Calculated properties

[CCSD(T)//ωB97X-D3(BJ)] gas-phase negative ion formation via e⁻ + IrOF3 → IrF3⁻ + O (remark: not checked against measurements; a large triples correction; a ground state's spin is unsure): Eth (thermochemical, 0 K) = 1.11 eV
[B2GP-PLYP-D3(BJ)//ωB97X-D3(BJ)] gas-phase ion-pair formation e⁻ + Hdmpd → CH3C(CH)CH3⁺ (rearranged) + CH3CCH2⁻ + e⁻, parent molecule: 2,4-dimethyl-1,3-pentadiene (remark: not checked against measurements): Eth (thermochemical, 0 K) = 11.16 eV
[PBE0-D3(BJ)//ωB97X-D3(BJ)] the gas-phase dissociative electron attachment e⁻ + HfCpBr → HfCp + Br⁻ (remark: not checked against measurements; a ground state's spin is unsure): Eth (thermochemical, 0 K) = 1.56 eV
[ωB97M-V//ωB97X-D3(BJ)] gas-phase dissociative electron attachment e⁻ + Mo(NtBu)2Br → Mo(NtBu)2 + Br⁻ (remark: not checked against measurements; a ground state's spin is unsure): Eth (thermochemical, 0 K) = 0.85 eV
[r2SCAN-D4//ωB97X-D3(BJ)] e + RhCl(CO)3 → Cl + Rh(CO)3+ + 2e (dissociative ionization, gas phase) (remark: not checked against measurements): Eth (thermochemical, 0 K) = 11.37 eV
[r2SCAN-D4//ωB97X-D3(BJ)] gas-phase dissociative ionization e⁻ + dmamp → (CH3)2NCH2C(O)CH3⁺ + CH3 + 2 e⁻, parent molecule: 1-dimethylamino-2-methyl-2-propoxyl radical (remark: not checked against measurements): Eth (thermochemical, 0 K) = 7.59 eV
[B2GP-PLYP-D3(BJ)//ωB97X-D3(BJ)] electron-attachment-induced cleavage of vapor-phase POCl into neutral PO and the atomic chlorine anion (remark: not checked against measurements): Eth (thermochemical, 0 K) = 0.15 eV
[B2GP-PLYP-D3(BJ)//ωB97X-D3(BJ)] the gas-phase dissociative ionization e⁻ + Mo(PF3)5 → Mo(PF3)4⁺ + PF3 + 2 e⁻ (remark: not checked against measurements): Eth (thermochemical, 0 K) = 10.28 eV
[ωB97M-V//ωB97X-D3(BJ)] gas-phase ion-pair formation e⁻ + AuMe(PH3) → Au(PH3)⁺ + CH3⁻ + e⁻ (remark: not checked against measurements): Eth (thermochemical, 0 K) = 9.60 eV
[PBE0-D3(BJ)//ωB97X-D3(BJ)] gas-phase dissociative electron attachment e⁻ + SiCl3(dmae) → SiCl3 + dmae⁻, dmae: 2-dimethylaminoethoxo (remark: not checked against measurements): Eth (thermochemical, 0 K) = 3.13 eV
[PBE0-D3(BJ)//ωB97X-D3(BJ)] gas-phase dissociative electron attachment e⁻ + CuCl(NCMe) → CuCl⁻ + MeCN, NCMe: acetonitrile (remark: not checked against measurements): Eth (thermochemical, 0 K) = 0.42 eV
[CCSD(T)//ωB97X-D3(BJ)] Y⁺ production in the gas phase through e⁻ + YBr → Y⁺ + Br + 2e⁻ (remark: not checked against measurements; includes a large, rough spin-orbit shift; a ground state's spin is unsure): Eth (thermochemical, 0 K) = 10.70 eV